DFT results

Q: What does r2SCAN+rVV10 give for Zn3Fe2Al4Te12 in Cm?
A: The mass density is 5.31 g/cm³, the energy relative to the most stable decomposition products is 73 meV per atom, the E_coh is 3.22 eV per atom and the density of states at the Fermi level is 0.27 per eV per atom.

Task: estimate the r2SCAN+U result for Co2GaF7 in P63/mmc.
Answer: mass density 4.34 g/cm³ and energy relative to the most stable decomposition products 237 meV per atom

Task: estimate the r2SCAN+rVV10 result for Fe3Sb2 in R-3m.
Answer: mass density 8.13 g/cm³, energy relative to the most stable decomposition products 60 meV per atom, E_coh 4.01 eV per atom and density of states at the Fermi level 0.20 per eV per atom

Task: estimate the r²SCAN result for Ba2SnGeO6 in P63/mmc.
Answer: mass density 6.94 g/cm³, energy relative to the most stable decomposition products 39 meV per atom and E_coh 5.27 eV per atom